Calculated properties

compound  case  theory  remark  result
O-site vacancy in 1:5 In:Zn amorphous oxide (cation atomic ratio)  150-atom cell, configuration 4, Fermi energy at the conduction band edge, ½O2 reference  DD-PBE0  a learned potential made the glass; not checked against measurements; the highest saddle's energy is only estimated  sum of the lowest formation energy and the long-range migration barrier, charge +2 3.57 eV
Al(N(CH3)2)(CH3) adspecies on (110)-oriented, aluminum-terminated gamma TiAl  -  RPBE//rev-vdW-DF2  the same calculation in rev-vdW-DF2 missed its lab check  formation energy referenced to solid Al and gas-phase CH4, NH3 and H2 1.74 eV